Simulation summary

## orthorhombic InNbTi2 (Cmcm, No. 63)
r2SCAN results
density of states at the Fermi level: 0.97 per eV per atom

## Sc4Hf2Al3N3 (C2/c)
r2SCAN results
density of states at the Fermi level: 0.35 per eV per atom

## orthorhombic SnPtCu2 (Pmmn, No. 59)
r2SCAN results
density of states at the Fermi level: 0.36 per eV per atom

## orthorhombic AlGaY2Ge (Pmmn, No. 59)
r2SCAN results
density of states at the Fermi level: 0.34 per eV per atom

## YTiAs2 (R-3m)
r2SCAN results
density of states at the Fermi level: 0.38 per eV per atom

## Hf5MnRu4 (P4/mmm)
r2SCAN results
density of states at the Fermi level: 0.31 per eV per atom

## BaNi4Sb12 (Im-3)
r2SCAN results
density of states at the Fermi level: 0.67 per eV per atom

## monoclinic Al3Ta4Hf2C3 (C2/c, No. 15)
r2SCAN results
density of states at the Fermi level: 0.30 per eV per atom

## tetragonal Ru4TaHf5 (P4/mmm, No. 123)
r2SCAN results
density of states at the Fermi level: 0.39 per eV per atom

## tetragonal ZnPt9Ni2 (P4/mmm, No. 123)
r2SCAN results
density of states at the Fermi level: 1.06 per eV per atom

## CaAu2Zn3 (P6/mmm)
r2SCAN results
density of states at the Fermi level: 0.37 per eV per atom

## Yb2RuH6 (Fm-3m)
r2SCAN results
density of states at the Fermi level: 0.32 per eV per atom